{"formula": "bare monoclinic HfO2(-111)", "case": "N atom (in C8H24N4Ta; bonded to 2 C and Ta; N-C 1.46 Å, N-Ta 1.99 Å) of the adsorbed product of the step Ta(NMe2)5 → Ta(NMe2)4* + NMe2*, coverage 0.76 per nm²", "xc": "PBEsol ΔSCF on r2SCAN+rVV10 geometries", "remark": "not checked against measurements; the product may have lower forms", "nitrogen 1s core-level binding-energy shift relative to N bonded to 2 C and Ta in gaseous Ta[N(CH3)2]5, mean of 5 atoms of this kind [eV]": 0.90}